First-principles data

Formula; Symmetry; System; Theory; Calculated electronic band gap [eV]
Ta2RuSi2; C2/m; -; DFT-HSE06; 0.00
CuInSn2; P4/mmm, #123; (110) face, film thickness 11.3 Å; DFT-HSE06; 0.00